Computed values

O vacancy near the SiO2/strained-Si0.75Ge0.25(001) interface, strain set by Si, 2.0 Å into the amorphous SiO2 from interface 1, total charge 0, reaction: Si-Si + H2 → Si-H + H-Si by RPBE + transition-state theory with a kT/h prefactor (remark: one path at one site in one model; may include a change elsewhere in the stack; not checked against measurements) => log10 of the reverse-reaction rate per second with zero-point vibrational energy correction, 125 °C -12.8, log10 of the reverse-reaction rate per second with zero-point vibrational energy correction, 400 °C -2.1